Computed values

r2SCAN meta-GGA run on Ti2FePt2CuAl2 [P-4m2, #115] finished: resistivity times mean free path along worst axis = 18.6 ×10⁻¹⁶ Ω m²
r2SCAN meta-GGA run on Pd4Pt4Te [I4/mmm] finished: mean Bader basin volume (Pd) = 14.5 Å³, mean Bader basin volume (Pt) = 16.6 Å³, mean Bader basin volume (Te) = 17.0 Å³